First-principles data

We ran hybrid DFT (HSE06) on the Bi(In) defect in monoclinic Bi3InMo2O12 in C2/c (remark: further charges may be stable) and found that its (+2/0) charge transition level above the VBM is 1.30 eV and its (+2/0) charge transition level below the CBM is 2.66 eV. We ran r2SCAN+rVV10 with HSE06 band edges on the Mg(In) defect in monoclinic InAl2As3 in Cc (under the most favorable growth conditions for the defect) and found that its formation energy (charge 0, Fermi level at VBM) is 1.18 eV and its formation energy (charge -1, Fermi level at VBM) is 1.22 eV. When a rhombohedral Rb3H6TeO6Cl3(02-21) slab in R-3c (top layer Rb (out of RbHO2), then H, O, HCl, RbCl, Cl (out of HCl) and RbHO2, from the bulk band edges) is calculated with DFT (r2SCAN), the ionization potential is 6.95 eV. We ran DFT (r2SCAN) on the (110) surface of Ti3B2 in P4/mbm (ending in half a plane of Ti over Ti) and found that its atom-projected moment m of the Ti atoms closest to the surface is 0.91 μ_B. We ran hybrid DFT (HSE06) on a tetragonal Ba2Ag2NiO2Se2(105) slab in I4/mmm (top layer a half-occupied layer of O, then Ag, from the bulk band edges) and found that its electron affinity χ is 2.87 eV. We ran r2SCAN+rVV10 with HSE06 band edges on the Cu(i) defect in alpha-PtO2 in P63mc (remark: further charges may be stable) and found that its unpaired electron count at charge +1 is 0.00 and its unpaired electron count at charge 0 is 1. We ran r2SCAN with HSE06 band edges on the La(Ca) defect in orthorhombic CaGaO(BO3) in Ccc2 (under the most favorable growth conditions for the defect) and found that its defect formation energy at mid-gap is -0.22 eV. We ran DFT (r2SCAN) on a monoclinic La2Fe2Si2C(20-1) slab in C2/m (top layer Si, then Fe) and found that its γ_surf is 1.46 J m-2. When the N(O) defect in 2H-BaNiO3 in P63/mmc (under the most favorable growth conditions for the defect) is calculated with r2SCAN with HSE06 band edges, the formation energy (charge +1, Fermi level at VBM) is 2.08 eV, the formation energy (charge 0, Fermi level at VBM) is 3.31 eV and the formation energy (charge -1, Fermi level at VBM) is 5.87 eV. When a hexagonal La5Sn3C(10-10) slab in P63/mcm (top layer Sn, then La) is calculated with DFT (r2SCAN), the average surface stress (fxx + fyy)/2 (positive in tension) is 0.1 N/m. We ran DFT (r2SCAN) on a trigonal Bi2Mg4O9(0001) slab in P-3c1 (top layer Mg, then 3 O) and found that its vertical relaxation of surface magnesium (negative towards the centre of the slab) is -0.58 Å. When a statistically disordered mixed crystal of Y0.5Gd0.5NbO4 in C2/c is calculated with DFT (r2SCAN), the mean abs. μ_spin in Gd spheres is 6.88 μ_B.